With PET-MAD, on structures that it relaxed and DFT didn't, we obtain for Li₂MnSnO₄(100) in I4̄m2, No. 119 (remark: on (100), N nearest to Mn, H to Sn) a barrier to splitting gaseous NH3 by a learned potential, which relaxed the structures of 0.82 eV, a barrier to splitting adsorbed NH3 by a learned potential, which relaxed the structures of 2.16 eV and a transition-state energy for splitting NH3 by a learned potential, which relaxed the structures of 0.82 eV.

Calculations on Ti₃SnO(100) in Pm3̄m, No. 221 with PET-MAD, on structures that it relaxed and DFT didn't (remark: on the Ti2O side of (100), next to Ti) yield a barrier to splitting gaseous NH3 by a learned potential, which relaxed the structures of 0.01 eV, a barrier to splitting adsorbed NH3 by a learned potential, which relaxed the structures of 0.77 eV, a transition-state energy for splitting NH3 by a learned potential, which relaxed the structures of 0.013 eV and an energy of NH3's fragments side by side by a learned potential, which relaxed the structures of -1.91 eV.